Q: What does r2SCAN give for ordered Ba₂.₅Sr₀.₅Pt₂ in C2/m, #12?
A: The average Bader charge of Ba is 1.00 e, the average Bader charge of Sr is 1.39 e and the average Bader charge of Pt is -1.59 e.

Task: estimate the r2SCAN result for Ag2BiZnF8 in P2/m.
Answer: average Bader charge of Ag 1.07 e, average Bader charge of Bi 2.25 e, average Bader charge of Zn 1.53 e and average Bader charge of F -0.74 e

Task: estimate the r2SCAN result for Y₄Au₃In in P4/mmm, #123.
Answer: average Bader charge of Y 1.69 e, average Bader charge of Au -1.80 e and average Bader charge of In -1.35 e

Task: estimate the r2SCAN result for Ra₃Ge₂B₆O₁₆ in P-1, #2.
Answer: average Bader charge of Ra 1.71 e, average Bader charge of Ge 2.49 e, average Bader charge of B 2.43 e and average Bader charge of O -1.54 e

Q: What does r²SCAN+rVV10 give for AgVO₃·H₂O in Pnma, #62?
A: The average Bader charge of Ag is 0.72 e, the average Bader charge of V is 2.27 e, the average Bader charge of O is -1.06 e and the average Bader charge of H is 0.63 e.

Task: estimate the r2SCAN result for Sr₂NiSi₂ in C2/m, #12.
Answer: average Bader charge of Sr 1.29 e, average Bader charge of Ni -0.84 e and average Bader charge of Si -0.87 e

Task: estimate the r2SCAN result for La₂Zr₃Ge₄ in P2₁/c, #14.
Answer: average Bader charge of La 1.33 e, average Bader charge of Zr 1.27 e and average Bader charge of Ge -1.62 e

Task: estimate the r²SCAN+rVV10 result for K₂Mg₂SbAs in P4mm, #99.
Answer: average Bader charge of K 0.75 e, average Bader charge of Mg 1.56 e, average Bader charge of Sb -2.29 e and average Bader charge of As -2.33 e

Q: What does r2SCAN give for Nb₆Mo₅Cr in Immm, #71?
A: The average Bader charge of Nb is 0.55 e, the average Bader charge of Mo is -0.64 e and the average Bader charge of Cr is -0.10 e.

Q: What does r2SCAN give for CaNiTa₂N₄ in Cmcm, #63?
A: The average Bader charge of Ca is 1.48 e, the average Bader charge of Ni is 0.42 e, the average Bader charge of Ta is 2.39 e and the average Bader charge of N is -1.67 e.

Task: estimate the r2SCAN result for Cs2Hg2F7 in P-1.
Answer: average Bader charge of Cs 0.94 e, average Bader charge of Hg 1.43 e and average Bader charge of F -0.68 e

Q: What does r2SCAN give for EuV₂O₆(IO₃) in Pbcm, #57?
A: The average Bader charge of Eu is 2.25 e, the average Bader charge of V is 2.30 e, the average Bader charge of I is 2.75 e and the average Bader charge of O is -1.07 e.

Task: estimate the r2SCAN result for Ba₂AuAl₇ in P4mm, #99.
Answer: average Bader charge of Ba 1.16 e, average Bader charge of Au -2.55 e and average Bader charge of Al 0.03 e

Q: What does r2SCAN give for Sr₂Pd₃ZnSb₄ in P-4m2, #115?
A: The average Bader charge of Sr is 1.44 e, the average Bader charge of Pd is -0.70 e, the average Bader charge of Zn is 0.25 e and the average Bader charge of Sb is -0.25 e.

Task: estimate the r2SCAN result for Sc2AuZn in Fm-3m.
Answer: average Bader charge of Sc 1.58 e, average Bader charge of Au -2.16 e and average Bader charge of Zn -0.99 e

Q: What does r²SCAN+U give for Y₂NpO₆ in P4₂/mnm, #136?
A: The average Bader charge of Y is 2.27 e, the average Bader charge of Np is 2.87 e and the average Bader charge of O is -1.24 e.

Q: What does r²SCAN+rVV10 give for C₁₅H₁₈FeLiN in P-1, #2?
A: The average Bader charge of Li is 0.87 e, the average Bader charge of Fe is 0.80 e, the average Bader charge of C is -0.07 e, the average Bader charge of N is -1.11 e and the average Bader charge of H is 0.03 e.

Task: estimate the r2SCAN result for TaNbPd2 in Pmmm.
Answer: average Bader charge of Ta 0.93 e, average Bader charge of Nb 0.90 e and average Bader charge of Pd -0.91 e

Q: What does r²SCAN+U give for MgCoTeO₆ in P312, #149?
A: The average Bader charge of Mg is 1.79 e, the average Bader charge of Co is 1.71 e, the average Bader charge of Te is 3.44 e and the average Bader charge of O is -1.16 e.

Task: estimate the r²SCAN+rVV10 result for HgGaPaBr₆ in P-31c, #163.
Answer: average Bader charge of Hg 0.07 e, average Bader charge of Ga 0.72 e, average Bader charge of Pa 2.39 e and average Bader charge of Br -0.53 e

Q: What does r²SCAN+U give for LiCeIn₂Cl₆ in C2/m, #12?
A: The average Bader charge of Li is 0.92 e, the average Bader charge of Ce is 2.08 e, the average Bader charge of In is 0.82 e and the average Bader charge of Cl is -0.77 e.

Task: estimate the r²SCAN+U result for La₄NiFe₃O₁₂ in P-1, #2.
Answer: average Bader charge of La 2.16 e, average Bader charge of Ni 1.38 e, average Bader charge of Fe 1.90 e and average Bader charge of O -1.31 e

Task: estimate the r2SCAN result for Ag₄Mo₅O₁₇ in P-1, #2.
Answer: average Bader charge of Ag 0.81 e, average Bader charge of Mo 2.76 e and average Bader charge of O -1.00 e

Q: What does r2SCAN give for Ba₂In₄Sn₃Ge in P-4m2, #115?
A: The average Bader charge of Ba is 1.32 e, the average Bader charge of In is -0.04 e, the average Bader charge of Sn is -0.58 e and the average Bader charge of Ge is -0.73 e.

Q: What does r2SCAN give for Y₄AlSe₂S in P2/m, #10?
A: The average Bader charge of Y is 1.65 e, the average Bader charge of Al is -1.87 e, the average Bader charge of Se is -1.54 e and the average Bader charge of S is -1.65 e.

Q: What does r2SCAN give for Sc₄IrAg in F-43m, #216?
A: The average Bader charge of Sc is 1.24 e, the average Bader charge of Ir is -3.01 e and the average Bader charge of Ag is -1.73 e.

Task: estimate the r²SCAN+rVV10 result for C₄H₉N₇ in P2₁/m, #11.
Answer: average Bader charge of C 0.29 e, average Bader charge of H 0.26 e and average Bader charge of N -0.50 e

Task: estimate the r2SCAN result for LaCoIrGe₂ in I-4m2, #119.
Answer: average Bader charge of La 1.58 e, average Bader charge of Co -0.04 e, average Bader charge of Ir -1.14 e and average Bader charge of Ge -0.20 e

Task: estimate the r2SCAN result for Sr2Pt3InGa4 in P-4m2.
Answer: average Bader charge of Sr 1.42 e, average Bader charge of Pt -1.37 e, average Bader charge of In 0.13 e and average Bader charge of Ga 0.28 e

Q: What does r²SCAN+U give for Cs₂Sr₂PuO₆ in C2/m, #12?
A: The average Bader charge of Cs is 0.83 e, the average Bader charge of Sr is 1.59 e, the average Bader charge of Pu is 2.60 e and the average Bader charge of O is -1.24 e.

Q: What does r2SCAN give for Mo2Pd6Pt in C2/m?
A: The average Bader charge of Mo is 0.99 e, the average Bader charge of Pd is -0.23 e and the average Bader charge of Pt is -0.60 e.

Task: estimate the r²SCAN+rVV10 result for Tl₅Te₃ in I4/mcm, #140.
Answer: average Bader charge of Tl 0.39 e and average Bader charge of Te -0.66 e